When HfSeS (P3m1) is calculated with r2SCAN+D4, the mean atomic volume is 24 Å³/atom.
We ran r2SCAN+rVV10 on CdZnSeS (R3m) and found that its mean atomic volume is 24 Å³/atom.